PBE run on monoclinic TiSiO4 (No. 5) (remark: doubtful) finished: hole mass (harmonic mean over directions) = 1.729 m_e
revPBE run on cubic BaPbAlTaO6 (No. 216) (remark: doubtful) finished: hole mass (harmonic mean over directions) = 1.801 m_e
LDA run on 1T-HfS2, 2D sheet, 1 layer finished: hole mass (harmonic mean over directions) = 0.235 m_e
rev-vdW-DF2 run on CrSiTe3 (R-3), sheet, 2 layers finished: hole mass (harmonic mean over directions) = 0.304 m_e, largest spin moment on one atom = 3.025 μB
PBEsol run on monoclinic ordered AgAlSe0.5S1.5 (No. 5) finished: hole mass (harmonic mean over directions) = 0.544 m_e, energy of mixing from AgAlSe2 and AgAlS2 in the I-42d structure = 3.235 meV/atom
PBE run on orthorhombic GaAl5AsP5 (No. 25) finished: hole mass (harmonic mean over directions) = 0.334 m_e, energy of mixing from GaAl5As6 and GaAl5P6 in the Pmm2 structure = 5.298 meV/atom
rev-vdW-DF2 run on orthorhombic SnMgO2 (No. 39), 2D sheet, 3 layers (remark: doubtful) finished: hole mass (harmonic mean over directions) = 0.994 m_e
rev-vdW-DF2 run on orthorhombic ordered W0.5Mo0.5Se1.5Te0.5 (No. 31), 2D sheet, 1 layer finished: hole mass (harmonic mean over directions) = 0.603 m_e
GLLB-SC run on Ge2SnN4 (I-42d) (remark: doubtful) finished: hole mass (harmonic mean over directions) = 1.907 m_e
WC run on monoclinic ordered Mg0.25Zn0.125Cd0.625O (No. 6) (remark: doubtful: the gap is so narrow that the bands may be inverted) finished: hole mass (harmonic mean over directions) = 0.263 m_e
WC run on rhombohedral ordered Mg0.5Cd0.5Ga2O4 (No. 160) (remark: doubtful) finished: hole mass (harmonic mean over directions) = 2.755 m_e
r2SCAN+D3(BJ) run on trigonal CuI (No. 156), 2D sheet, 1 layer finished: hole mass (harmonic mean over directions) = 0.572 m_e
PBE+D3(BJ) run on monoclinic ZnPS3 (No. 12), 2D sheet, 3 layers finished: hole mass (harmonic mean over directions) = 0.466 m_e
LDA run on monoclinic ScCu2InO4 (No. 12) (remark: doubtful) finished: hole mass (harmonic mean over directions) = 3.346 m_e
LDA run on FeOCl-type ZrNBr, 2D sheet, 2 layers finished: hole mass (harmonic mean over directions) = 0.479 m_e
LDA+U run on rhombohedral LiSbSn2O6 (No. 146) finished: hole mass (harmonic mean over directions) = 1.456 m_e
PBEsol run on triclinic ordered AlSb0.5P0.1As0.4 (No. 1) finished: hole mass (harmonic mean over directions) = 0.345 m_e, energy of mixing from Al5P3As2 and Al5Sb3As2 in the Imm2 structure = 10.40 meV/atom
PBE+rVV10L run on rhombohedral ZrSiC2 (No. 160) finished: hole mass (harmonic mean over directions) = 0.780 m_e
PBEsol run on triclinic CdIn2SeS3 (No. 1) finished: hole mass (harmonic mean over directions) = 0.347 m_e, energy of mixing from CdIn2Se4 and CdIn2S4 in the I-4 structure = 1.278 meV/atom
revPBE run on orthorhombic ordered CuGa0.5Al0.5O2 (No. 58) (remark: doubtful) finished: hole mass (harmonic mean over directions) = 4.530 m_e
PBE+D3 run on monoclinic ordered BiSbSe1.5Te1.5 (No. 8), 2D sheet, 1 layer (remark: doubtful) finished: hole mass (harmonic mean over directions) = 0.602 m_e
PBEsol run on triclinic TiSnSe4O12 (No. 2) finished: hole mass (harmonic mean over directions) = 2.324 m_e, energy of mixing from TiSe2O6 and SnSe2O6 in the P21/c structure = -0.852 meV/atom
PBEsol run on monoclinic Cu3AlIn2O6 (No. 12) (remark: doubtful) finished: hole mass (harmonic mean over directions) = 5.069 m_e
vdW-DF-C09 run on tetragonal ordered SrHf0.25Zr0.25Ti0.5O3 (No. 139) (remark: doubtful) finished: hole mass (harmonic mean over directions) = 1.260 m_e
PBE run on tetragonal CaPbHfTiO6 (No. 82) (remark: doubtful) finished: hole mass (harmonic mean over directions) = 1.505 m_e
PBE run on monoclinic ZrSnGeSi3N8 (No. 6) finished: hole mass (harmonic mean over directions) = 1.890 m_e, energy of mixing from Sn2GeSi3N8 and Zr2GeSi3N8 in the Pm structure = 7.153 meV/atom
r2SCAN run on monoclinic As2Se3 (No. 14) finished: hole mass (harmonic mean over directions) = 0.479 m_e
PBE run on rhombohedral ordered AlP0.6As0.4 (No. 160) finished: hole mass (harmonic mean over directions) = 0.306 m_e
PBE+D3 run on monoclinic InGaAlAs3 (No. 8) finished: hole mass (harmonic mean over directions) = 0.082 m_e
PBE run on tetragonal ordered CdSe0.8Te0.2 (No. 119) finished: hole mass (harmonic mean over directions) = 0.130 m_e, shear modulus (Hill average) = 14.53 GPa, Young's modulus (Hill average) = 39.17 GPa, elastic constant C11 = 67.43 GPa, elastic constant C12 = 25.04 GPa
r2SCAN+rVV10 run on HfZrSn4S8Se4 (Cm) finished: hole mass (harmonic mean over directions) = 0.351 m_e
r2SCAN run on orthorhombic ordered Sn0.5Si0.25Ge0.25O2 (No. 71) finished: hole mass (harmonic mean over directions) = 1.367 m_e